Computed values

| Crystal | System | Functional | Remark | Result |
|---|---|---|---|---|
| substrate-free Hf₀.₅Zr₀.₅O₂ film 8 cation layers thick, cut parallel to the (001) plane of the tetragonal P42/nmc crystal | indexed on a 3.6 × 3.6 × 5.2 Å cell, Hf and Zr in alternate planes, in-plane lattice relaxed, with areas as cut, bare | PBEsol on r2SCAN+rVV10 geometries | not checked against measurements; the film left that phase as it relaxed, and what it became depends on the search | surface excess energy per unit area relative to the parent crystal, averaged over both sides 0.904 J/m²; relative energy ΔE referenced to monoclinic P21/c bulk 287.4 meV per cation; magnitude of the vacuum-level step across the film 0.01 eV |
| substrate-free ZrO₂ film 6 cation layers thick, cut parallel to the (001) plane of the tetragonal P42/nmc crystal | orientation given for a 3.6 × 3.6 × 5.2 Å bulk cell, each surface carrying 2 adsorbed H₂O per 26 Å² | HSE06 on r2SCAN+rVV10 geometries | not checked against measurements; the film left that phase as it relaxed, and what it became depends on the search | surface excess energy per unit area relative to the parent crystal and gaseous H₂O at 0 K, averaged over both sides -0.256 J/m²; relative energy ΔE taking the bulk m-phase (P21/c) and isolated H₂O at 0 K as zero 26.6 meV per cation |
| vacuum-separated HfO₂ (001) slab containing 8 cation planes and constructed from the non-centrosymmetric orthorhombic structure (space group Pca2_1) | polar along c, 2 O removed from each face per 26 Å² cell and 2 F added per O removed, polarity labels refer to the as-cut slab | HSE06 on r2SCAN+rVV10 geometries | not checked against measurements; the film left that phase as it relaxed, and what it became depends on the search | excess energy normalised to surface area, averaged over both sides, taking the crystal and free HF and H₂O at 0 K as zero -1.574 J/m²; E_rel w.r.t. bulk monoclinic P21/c, HF(g) and H₂O(g) at 0 K -249.3 meV per cation; electron potential energy in vacuum outside the positive polar surface minus that outside the negative one 0.00 eV |